With r2SCAN+rVV10//rev-vdW-DF2, we obtain for SiCl₃CH₃(ads) → SiCl₂CH₃(ads) + Cl(ads) on NiSi(010) (Ni/Si termination, b < a < c) (remark: the same calculation in rev-vdW-DF2 missed its lab check) an activation energy from the adsorbed reactant of 0.78 eV and a transition-state energy referenced to the vapor-phase reactant of 0.29 eV.
With r²SCAN, we obtain for Ar trapped at a vacancy of Ta in TaC (space group Fm-3m) (Ar next to 6 C and 12 Ta) a partial charge on argon from Bader analysis of -0.18 e and an argon atomic volume V from Bader partitioning of 13.3 Å3.
Calculations on the sublimation In2(C8H18As)2(Et)4(s) → In2(C8H18As)2(Et)4(g) (C8H18As has SMILES CC(C)(C)[As-]C(C)(C)C) (molecular crystal, SG P2/c, 2 f.u./primitive cell) with rev-vdW-DF2 (remark: this method missed its lab check on differences between like compounds) yield a ΔZPE of sublimation of -3.2 kJ/mol.
Calculations on a pair made of a lanthanum-for-aluminum substitution and the oxygen self-interstitial in corundum (aluminium oxide) (charge +2, spin 1, about C1 symmetry, nucleus: La with 11 O at 2.11 to 3.06 Å, part of the defect, 4.18 Å from the atom with the most spin) with PBEsol on HSE06 geometries (remark: the isotropic part lacks core polarization) yield an A_iso(¹³⁹La) of -10.2 MHz and an anisotropic ¹³⁹La hyperfine coupling constant b (A∥ = a + 2b) of 24.1 MHz.
With r2SCAN on r2SCAN+rVV10 geometries, we obtain for one HCl molecule in amorphous SiO2 of ordinary density, built by bond switching (at one cell's lowest site, centred 3.1 Å from the nearest atom of the undisturbed glass, closest contact H to O 1.89 Å) (remark: not checked against measurements; the glass is a bond-switching model) a solution energy (relative to the free gas, negative if bound) of -0.14 eV.
With optB86b-vdW on r2SCAN geometries, we obtain for vacancy-mediated migration of silicon in Al₃Ru₂ (space group I4/mmm) (on the Al sublattice, in a pair with one Al vacancy) (remark: not checked against measurements; activation energies built on it missed their lab check) an activation energy for migration within the (001) plane of 1.20 eV, an upper bound on the barrier to 3D long-range migration, Em of 3.27 eV and a highest saddle-point energy for solute jumps, relative to the most stable solute–vacancy pair of 1.20 eV.
With HSE06 (partly with r2SCAN force constants) + T-matrix and Boltzmann transport, we obtain for Hf on Mg's site in MgO (space group Fm-3m) (charge +1, 1 unpaired electron, no free-carrier scattering) (remark: the same calculation in r2SCAN missed its lab check on dopants that give free carriers; the defect's scattering is probably a little low; leaves out scattering by the defect's spin or reorientation) a lattice thermal conductivity κL (300 K, 1e17 defects/cm³) of 54.8 W/(m·K), a κL at room temperature with 1 × 10¹⁸ defects/cm³ of 54.3 W/(m·K), a lattice thermal conductivity (LTC) with 1 × 10^19 defects/cm^3 at room temperature of 50.5 W/(m·K), a κph (T = 300 K, N_def = 1 × 10²⁰ cm⁻³) of 34.5 W/(m·K) and a lattice part of the thermal conductivity at room temperature with 1 × 10²¹ defects per cm³ of 12.5 W/(m·K).
With r²SCAN, we obtain for near-interfacial O_i defect in an a-ZrO₂/a-Al₂O₃ stack (distance to interface 2 = 5.1 Å, in a-Al₂O₃, CN(O) = 2 at q = +2, CN(Al) = 3 at q = -2) (remark: one site in one model; a metastable level in HSE06; the glass itself may hold the carrier; the defect moves or rebonds away from this site; not converged with the cell's size; the same calculation in HSE06 missed its lab check) a (-1/-2) charge transition level above the a-ZrO₂ VBM of 0.98 eV.
Calculations on In_P in free-standing monolayer phosphorene with HSE06 (remark: a charge is only barely stable) yield a favored charge state with the Fermi energy at the gap centre of 0.00 e, a most positive thermodynamically stable charge of 0.00 e and a minimum stable charge state of -1 e.
With a mean-field microkinetic model on optB88-vdW//rev-vdW-DF2 (worse than guessing on published processes), we obtain for the IrF₆/B₂H₆ thermal ALD process for Ir on Ir(211) (doses: 10 Pa for 2 s then 100 Pa for 10 s, with 5 s purges) (remark: this model missed its lab check; every site acts as a step edge in the model; saturation is unsure, as dense layers rebuild the surface; self-limited growth) a net Ir loading per cycle at T = 100 °C of 6.2 atoms/nm².
Calculations on the reaction YCl3(THF)* + 3 H* (on O) → Y vacancy holding 3 H + YCl3(THF)(g) at a top Y atom (originally bonded to 5 O) on Y₂O₃ (bixbyite), (111) surface, no adsorbates (lateral cell area of 1.94 nm²) with RPBE//r2SCAN+rVV10 (remark: not checked against measurements; a state may be metastable) yield an etch product desorption energy of 3.76 eV.
Calculations on the vapor-phase protolysis WO₂Cl₂ + (CH₃)₃CNH₂ -> WO₂((CH₃)₃CNH)Cl + HCl with ωB97M-V//ωB97X-D3(BJ) (remark: this method missed its lab check on transition metals' reaction enthalpies) yield an enthalpy of reaction at 298 K of 9.1 kJ/mol, a Gibbs free energy of reaction at 100 °C and 1 bar of 19.3 kJ/mol, a Gibbs free energy of reaction at 200 °C and 1 bar of 22.5 kJ/mol, a Gibbs free energy of reaction at 300 °C and 1 bar of 25.7 kJ/mol and a Gibbs free energy of reaction at 400 °C and 1 bar of 28.8 kJ/mol.